Calculated properties

crystal, case, functional, remark, V per formula unit [Å³], largest absolute difference between a cell angle and 90° [°]
Y-doped rutile TiO2 with 2 Y replacing Ti and 1 O vacancy per 8 formula units, "energetically preferred among sampled configurations, (110) thin film coherent with RuO2, Cm structure, axes a ≤ b of the rutile parent cell", PBEsol, "not checked against measurements; the rutile cell may be better seen as another phase, as it has trigonal-prismatic sites; the rutile cell is partly reconstructed; for one orientation of the dopants", 34.66, 13.0